Calculations on an O atom (bonded to 1 In, 1 Ga and 2 Zn at 1.89 to 2.35 Å) in amorphous phase of InGaZnO$_4$ (270 K/ps quench) (defect-free, melt-quenched sample 2) with LAK on r2SCAN geometries (remark: such values missed their lab check; a learned potential made the glass) yield a ¹⁷O C_Q of 3.30 MHz.